First-principles data

formula & symmetry & method & remark & result \\
\hline
monoclinic K3CeHo2S6 & C2/m & r²SCAN+rVV10 & 4f levels left out & calculated smallest direct band-gap energy Eg,dir 0.76 eV \\
rhombohedral ZnTiSb(PO4)3 & R3c & HSE06 hybrid DFT & - & calculated smallest direct band-gap energy Eg,dir 2.38 eV; calculated E_gap with SO coupling 2.36 eV; calculated min. direct gap (incl. SOC) 2.38 eV \\